DFT results

monoclinic PdZnLa₂O₆ (P2₁/c)
functional: DFT (r2SCAN)
net magnetization: 0.0 Bohr magnetons per atom

cubic In₅ZnS₈ (F4̄3m)
functional: DFT (PBEsol)
net magnetization: 0.0 Bohr magnetons per atom